DFT results

amorphous InGaZnO₄ cooled from the melt at 270 K/ps, In atom (bonded to 5 O at 2.03 to 2.48 Å), pristine, quenched model 8 / HSE06 on r2SCAN geometries (remark: such values missed their lab check, which had only other elements; a learned potential made the glass) / ¹¹⁵In nuclear quadrupole coupling constant (C_Q): -237 MHz